First-principles data

| formula | system | theory | remark | result |
|---|---|---|---|---|
| GeH(SiH$_{3}$)$_{2}$-SiH$_{3}$ Ge-Si bond oxidation by peracetic acid (PAA) with HF in water, cluster model of SiGe | one-step oxidation by 1 molar preassociated etchant with 3 added explicit waters | PBE0-D3(BJ)/SMD//B3LYP-D4 | this method missed its lab check; the change with temperature is unreliable; ωB97M-V's barriers for Ge and SiGe are far above those from measured etch rates | log10 of the per-bond transition state theory rate in s⁻¹ at 80 °C with 1 M preformed etchant complex -4.0 |
| a shorted capacitor of polar (Pca21) Hf0.5Zr0.5O2 (001) between Mo(110) electrodes | 8 cation planes thick, ordered alloy, bcc Mo strained to fit the film, abrupt single-domain model, polarization counted from cubic fluorite, with W in place of the metal of the electrode's first plane at its top interface, polarized toward the top interface | PBEsol on r2SCAN+rVV10 geometries | not checked against measurements | out-of-plane electric field E$_{z}$ inside the film (negative if antiparallel to P) 2.3 MV/cm |
| amorphous Ga2O3 | O atom (bonded to 3 Ga at 1.86 to 1.92 Å), defect-free, quenched sample 5 | r2SCAN with semicore states | such values missed their lab check; a learned potential made the glass | C_Q (e²qQ/h) of ¹⁷O 5.61 MHz |
| Si–N bond rupture upon HF attack on the silicon nitride model compound Si(NH$_{2}$)$_{2}$(OH)-NHSiH$_{3}$ in aqueous media | with 1 more explicit water and 1 M etchant, adduct-forming associative path | ωB97M-V/C-PCM//B3LYP-D4 | this method missed its lab check; the change with temperature is unreliable; probably overstates the barrier, as another protonated group would leave first; ωB97M-V's Si-N barriers are far below those from measured etch rates | common logarithm of the transition-state theory (TST) rate per bond per second in 1 molar etchant at 80 °C 1.1 |
| polar Pca2_1 Hf$_{0.5}$Zr$_{0.5}$O$_{2}$(001) slab between the Ti faces of two TiN(111) electrodes shorted together | thickness 8 cation planes, ordered alloy, rock-salt TiN strained to the film's in-plane lattice, abrupt single-domain, P relative to the cubic fluorite reference, Ta in place of the metal of the top interface's first electrode plane, P oriented toward the top interface | TASK on r2SCAN+rVV10 geometries | the same calculation in HSE06 missed its lab check | E$_{C}$ − E$_{F}$ at the interface that the polarisation points away from 1.19 eV; E$_{C}$ − E$_{F}$ at the interface that the polarisation points towards 1.62 eV; hole barrier Φ$_{h}$ at the interface with negative bound polarization charge 4.15 eV; p-type Schottky barrier with polarisation pointing towards the interface 3.72 eV |
| reaction Rh(EtCp)(chd)* → Rh(cyclo[CH2CHCHCHCHCH])(EtCp)* + H* on Rh(211) precovered with 1.1 (EtCp) per nm² | 1.78 nm² cell, chd: 1,3-cyclohexadiene | harmonic transition-state theory on optB88-vdW//rev-vdW-DF2 | the same calculation in rev-vdW-DF2 missed its lab check on clean surfaces' barriers; an adsorbate's ring lies on the surface, and has nearly left its metal; may be too fast, as any rise to the separated fragments isn't counted | log10 k$_{f}$(200 °C) in s⁻¹ 7.8; log10 k$_{f}$(300 °C) in s⁻¹ 8.8; log10 k$_{f}$(400 °C) in s⁻¹ 9.6 |
| m-hafnia | Sn-W pair ($\mathrm{Sn_{Hf}}$–$\mathrm{W_{Hf}}$), charge 0, spin 1, about C1 symmetry, nucleus: Sn with 7 O at 2.03 to 2.35 Å, part of the defect, 3.41 Å from the atom with the most spin | HSE | the isotropic part lacks core polarization | smallest-magnitude principal value of the ¹¹⁹Sn hyperfine tensor -403 MHz; A(¹¹⁹Sn) principal value (middle in magnitude) -403 MHz; largest-magnitude principal value of the ¹¹⁹Sn hyperfine tensor -416 MHz |
| α-cristobalite SiO$_{2}$(101) slab bearing 4.9 single silanols (≡Si-OH) per square nanometer of surface | band of the skeletal bend at CH bonded to two C (mixed with the C-C stretch of CH bonded to two C; skeletal bend at C bonded to two C and Si; the higher in wavenumber of 2 such; one mode per cell) at the reacting site after the step O-H* + SiPh(OMe)3 → O-SiPh(OMe)2* + MeOH, 1.6 nm² supercell | GGA-PBEsol | not checked against measurements; another conformer than in r2SCAN+rVV10; the product may have lower forms | I$_{IR}$ per cell (E ⊥ surface) 0.1 km/mol |
| CO adsorbed on GaN(0001), F-terminated at θ = 3/4 with respect to top Ga | 0.95 intact molecules per nm² | r2SCAN+rVV10 | the slab has an unscreened polarization field | min. d(C–Ga), adsorbate C to surface Ga 2.12 Å; largest change in C-O bond length on adsorption -0.010 Å |
| pristine Mo(110) | I atom (in I3Ti; bonded to Ti, and to 3 Mo of the surface; one of 3 alike) of reacted TiI4 (split into I3Ti (on Mo) and I (on Mo)), coverage 0.89 × 10¹⁴ cm⁻² | r2SCAN ΔSCF on r2SCAN+rVV10 geometries | not checked against measurements; other products may be lower | core-level I 3d5/2 binding-energy shift (relative to I bonded to Ti in gaseous titanium tetraiodide, after adding the adsorbate-free surface's work function) -1.01 eV; initial-state part of the I 3d5/2 shift (relative to I bonded to Ti in gaseous titanium tetraiodide, after adding the adsorbate-free surface's work function) 1.30 eV; final-state (screening) part of the I 3d5/2 shift (relative to I bonded to Ti in gaseous titanium tetraiodide, after adding the adsorbate-free surface's work function) -2.31 eV |
| substitutional Zr on the Si site near the interface of orthorhombic Hf$_{0.5}$Zr$_{0.5}$O$_{2}$(100) on amorphous SiO$_{2}$ | at a depth of 1.1 Å in amorphous SiO$_{2}$ from interface 1, 4-fold coordinated by O | TASK | one site in one model; a metastable level in HSE06; the same calculation in HSE06 missed its lab check | E$_{t}$ − E$_{V}$ (+1/0, o-Hf$_{0.5}$Zr$_{0.5}$O$_{2}$) 0.09 eV |
| amorphous ZrSiO4 | reaction Zr-O + NH3 → Zr-NH2 + H-O of one molecule with one Zr-O bond, at one 1.98 Å bond picked for a low transition state, with the attacked Zr bonded to 6 O, and the leaving O to 2 Zr at an angle of 103° to the bond | transition-state theory on r2SCAN+rVV10 | not checked against measurements; a learned potential made the glass; other bonds change too; the attacked bond doesn't fully break; no tunnelling or back reaction | log10 of the frequency factor in s⁻¹ at 25 °C, zero-point term included 14.9; log10 of the frequency factor in s⁻¹ at 400 °C, zero-point term included 13.6; log10 of the frequency factor in s⁻¹ at 900 °C, zero-point term included 13.3 |
| c-silicon | Bi-In pair ($\mathrm{Bi_{Si}}$–$\mathrm{In_{Si}}$), minimum-energy configuration at every charge state | HSE | - | ΔE$_{f}$ (q = 0) at a hydrostatic volume change ΔV/V$_{0}$ = -1.5% 240 meV; ΔE$_{f}$ (q = 0) at a hydrostatic volume change ΔV/V$_{0}$ = +1.5% -234 meV; strain-induced change in formation energy of the defect in charge state 0, most favourable orientation, (001) biaxial strain of -2% 395 meV; strain-induced change in formation energy of the defect in charge state 0, most favourable orientation, (001) biaxial strain of +2% -400 meV; change in defect formation energy at -1% strain under uniaxial stress along [110] for charge state 0, most favorable orientation 86 meV; change in defect formation energy at +1% strain under uniaxial stress along [110] for charge state 0, most favorable orientation -99 meV |
| TiN(100) with one Ti at 2.2 Å depth replaced by P | - | rev-vdW-DF2 | - | height of the phosphorus atom over the uppermost atoms of the pristine surface -1.94 Å; off-center displacement of P 0.32 Å; shortest d(P–N) 1.73 Å; Bader effective charge of P 1.92 e; maximum host-atom displacement 0.22 Å |
| reaction NiCp(NO)* → Ni(NO)* + (Cp)* on Ni-terminated δ-Ni2Si(100) (axes b < a < c) precovered with 13.4 Si per nm² | 1.05 nm² surface supercell | harmonic transition-state theory on RPBE//rev-vdW-DF2 | the barrier may be too high, as the path starts above the reactants' lowest state; the surface itself rearranges; DFT didn't follow the whole path; may be too fast, as any rise to the separated fragments isn't counted | log10 of the reactive uptake coefficient per gas-surface collision at T = 300 °C -5.3 |
| amorphous indium gallium zinc oxide with an atomic ratio of In:Ga:Zn = 2:1:3 | Ga atom (bonded to 4 O; 3.29 Å from the defect) at an O vacancy (charge +2; the missing O was bonded to 1 Ga and 2 Zn; nearest metals Zn at 2.0 Å, Ga at 2.4 Å, Zn at 2.7 Å, Zn at 2.8 Å and Ga at 3.3 Å) | r²SCAN | not checked against measurements; a learned potential made the glass; includes a lasting rearrangement of the glass; without the cell's charged background, about 0.2 eV higher per unit of positive charge; with the core hole its sign may differ | initial-state contribution to the Ga 1s binding energy shift from the average over Ga atoms in the defect-free film 0.31 eV; initial-state Ga 1s core-level binding energy shift relative to the same atom in the defect-free structure 0.47 eV |
| a 4-atom Mo cluster on bare monoclinic WO3(001) | lowest form found, unreacted with the surface | rev-vdW-DF2 | the same calculation in r2SCAN+rVV10 missed its lab check; an atom lies within the surface | E$_{form}$ per atom (vs. bulk metal) 1.67 eV; E$_{bind}$ per atom, free-atom reference (positive = stable) 5.09 eV; energy required to break up into separate 2- and 2-atom clusters on the surface 0.42 eV |
| non-polar orthorhombic (Pbcn) HfO2 with Pr on 12.5% of the cation sites and compensating vacancies on 3.12% of the O sites | stress-free, one quasi-random Hf28Pr4O62 cell | HSE06 on r2SCAN+rVV10 geometries | not checked against measurements; the polar phase is strongly distorted; 4f levels left out | highest occupied level relative to that of the polar Pca2_1 phase, aligned at the anions -0.25 eV; conduction band minimum relative to that of the polar Pca21 phase (aligned at the anions) -0.63 eV |
| amorphous Sc2O3 | reaction Sc-O + HF → Sc-F + H-O of one molecule with one Sc-O bond, at one 2.03 Å bond picked as typical, with the attacked Sc bonded to 6 O, and the leaving O to 4 Sc at angles of 92°, 98° and 119° to the bond, before the molecule comes | r2SCAN+rVV10 | a learned potential made the glass | net Bader charge of the scandium atom under attack 2.07 e; Bader charge q(O) of the leaving atom -1.37 e |
| net deposition reaction MoCl$_{5}$(g) + 9/2 SiH$_{3}$N(CH$_{3}$)$_{2}$(g) = MoSi$_{2}$(s) + 9/2 CH$_{3}$NCH$_{2}$(g) + 5/2 SiCl$_{2}$(g) + 9 H$_{2}$(g) | - | CCSD(T) with measured sublimation enthalpies and rev-vdW-DF2's formation energy of the solid | - | enthalpy change of the reaction at 298 K 3.09 eV |
| reaction NiCl$_{2}$(g) + SiH$_{4}$(g) → Ni(s) + SiCl$_{2}$(g) + 2 H$_{2}$(g) | - | optB88-vdW//rev-vdW-DF2 | this method missed its lab check, putting depositions too far uphill | reaction energy (electronic) -1.52 eV; Gibbs reaction energy at 200 °C, all gases at 1 bar each -2.06 eV; Gibbs reaction energy at 300 °C, all gases at 1 bar each -2.15 eV; Gibbs reaction energy at 400 °C, all gases at 1 bar each -2.25 eV |
| amorphous In-Zn oxide (In:Zn = 1:5) | metal with a share of the trapped electrons at interstitial H (charge -1; with two electrons trapped on metals) | LAK on r2SCAN geometries | such values missed their lab check; a learned potential made the glass; most sites may ionize in a larger cell; some sites include a lasting rearrangement of the glass; most sites are probably less stable than at charge +1 | ⁶⁷Zn nuclear quadrupole coupling constant C_Q (mean absolute value, 30 sites with Zn in that position) 22.9 MHz; 30-site minimum of the magnitude of C_Q = eQV_zz/h for Zn-67 where the atom in question is Zn 7.8 MHz; largest absolute ⁶⁷Zn NQCC (C_Q) of 30 sites with Zn in that position 45.6 MHz; site-to-site variation in the absolute ⁶⁷Zn quadrupole coupling constant C_Q (1σ, 30 zinc sites) 12.1 MHz; ⁶⁷Zn NQCC magnitude abs(C_Q), averaged over the 6 sites where it is bonded to 2 O 42.9 MHz; ⁶⁷Zn NQCC magnitude abs(C_Q), averaged over the 24 sites where it is bonded to 3 O 18.0 MHz |
| near-interfacial O_i defect in the a-HfO$_{2}$/single-layer WS$_{2}$ heterostructure | 0.1 Å into the monolayer WS2 from interface 1, bonded to 1 S at charge 0, bonded to 1 H + 1 Hf at charge -2, Fermi level at the VBM of monolayer WS2, against O2 molecules | HSE06+D3(BJ) | one site in one model; not checked against measurements | formation energy (q = 0) -0.70 eV |
| 2H-MoTe2 (P63/mmc) with N on 6.25% of the Te sites (1.6×10²¹ cm⁻³) | bulk layered crystal, periodic array of neutral dopants, at the undoped r2SCAN+rVV10 lattice, no spin-orbit coupling | HSE06 on r2SCAN+rVV10 geometries | not checked against measurements | energy shift upon doping of the lowest component of the split valence band maximum -0.334 eV; VBM spectral weight (lowest split component) 64 %; energy of the second-lowest VBM-derived level in the doped crystal relative to the undoped VBM 1.583 eV; spectral weight (SW) of the second lowest of the levels split from the top of the valence band 11 %; doping-induced shift of the third-lowest split valence band edge level 1.978 eV; percentage spectral weight of the third-lowest split VBM level 11 % |
| w-aluminum nitride | Mg-Si pair ($\mathrm{Mg_{Al}}$–$\mathrm{Si_{Al}}$), charge +1, spin 1/2, about C1 symmetry, nucleus: Si with 4 N at 1.74 to 1.79 Å, part of the defect, 3.78 Å from the atom with the most spin | r2SCAN on HSE06 geometries | - | spin density integrated over the atom's Voronoi cell 0.000 electrons |
| clean Al0.25Ga0.75N(0001) with N adatoms | reaction 2 N (adatoms) → N2(g) (desorption of a group V dimer) at two adatoms in neighbouring hollows (bare N and bare N), not counting the cost of moving one adatom there from the 2×2 pattern, 1.04 nm² cell | r2SCAN+rVV10 | not checked against measurements; one random arrangement of the alloy | reaction energy with products at infinite separation 0.46 eV |
| monoclinic zirconium dioxide | Cl-La pair ($\mathrm{Cl_{O}}$–$\mathrm{La_{Zr}}$), charge +1, spin 1/2, on the O site with 3 Zr at a mean 2.09 Å, about C1 symmetry, nucleus: Zr with 7 O at 2.06 to 2.26 Å, 2.26 Å from the atom with the most spin | r2SCAN on HSE06 geometries | this charge is never the stable one; the isotropic part is numerically unsure by about 3 MHz; the isotropic part lacks core polarization; in a test radical the isotropic part was over 25% off the all-electron value | isotropic component of the ⁹¹Zr hyperfine tensor 6.79 MHz |
| amorphous indium gallium oxide with an atomic In:Ga ratio of 1:5 | O atom (neighbours Ga at 1.86 Å (which has 4 O), Ga at 1.87 Å (5 O), Ga at 2.09 Å (5 O)), undefected host, quenched structure no. 3, broadening width 1 eV, energies corrected to reproduce the experimental peak in ZnO | r2SCAN with a full core hole | not checked against measurements; a learned potential made the glass | maximum cross-section σ$_{max}$ of the 1st of 2 O K-edge absorption peaks 1.42 Mb; oxygen K-edge photoabsorption cross section at peak 2 of 2 0.94 Mb |
| Si3N4 on Si(001) | Si atom (bonded to 3 Si at 2.37 to 2.43 Å; 3.6 Å from the defect's centre; 9.3 Å into the Si from the other interface) at a Si vacancy (charge -2; 9.3 Å into the Si from the interface) in a stack | PBEsol ΔSCF on HSE06 geometries | atoms' shifts narrowly missed their lab check; one small model of the interface; the frozen core made Si's shifts 12% too large in test molecules; not converged with the cell's size | Si 2p XPS chemical shift from the mean binding energy inside the defect-free silicon -0.90 eV; initial-state (IS) core-level shift ΔE$_{IS}$ of Si 2p, with the mean binding energy inside the defect-free silicon taken as zero -0.69 eV |
| amorphous Ru50Mo50 | melt-quenched | GGA-PBEsol | a learned potential made the glass | density of states at the Fermi energy N(E$_{F}$) 0.91 states/(eV atom) |
| Ga_Mo defect in a free-standing 2H-MoSe$_{2}$ monolayer | - | HSE | such sites, shapes and spins missed their lab check | nearest-neighbor distance of the Ga atom (to Se) in the -2 charge state 2.52 Å; atomic charge of Ga by Bader partitioning, total charge -2 1.17 e |
| the reaction Rh(CH2CHCH2)(CO)2* → Rh(CH2CHCH)(CO)2* + H* on Al/Rh-terminated RhAl(110) precovered with 15.8 Rh per nm² | 1.01 nm² cell | r2SCAN+rVV10//rev-vdW-DF2 | the same calculation in rev-vdW-DF2 missed its lab check on clean surfaces' barriers; it may split as it lands | energy barrier for the surface reaction from the adsorbed initial state 0.19 eV |